Computed values

BaLiAgGeSe4 in I-4
functional: r2SCAN
remark: doubtful
static dielectric constant κ: 10.2

MgZnSSe in P3m1, +1% biaxial strain in the (0001) plane
functional: PBE
static dielectric constant κ: 9.1